PBEsol run on CaNb3O6 [Immm] finished: V/N = 12.0 Å³/atom